Simulation summary

transition-state theory on rev-vdW-DF2//r²SCAN+rVV10 (no better than guessing on published processes) gives the initial uptake of HfCl4 with no inhibitor on TiN(111) with a full O layer on the sites of the next N layer and one third of the O terminated by H, versus amorphous SiO2 (4.1 OH/nm²) (precursor at 10 Pa) (remark: this method missed its lab check on sticking probabilities; first steps on ideal surfaces, not a film's selectivity; one patch of a glass that a learned potential made; the slab has a lower form; this approach missed its lab check on selectivity; uptake on oxidised TiN may be too high) a lg of the uptake rate on surface-oxidised TiN relative to that on SiO2, at 150 °C of 0.1, a lg of the uptake rate on surface-oxidised TiN relative to that on SiO2, at 250 °C of 0.4 and a lg of the uptake rate on surface-oxidised TiN relative to that on SiO2, at 350 °C of 1.0.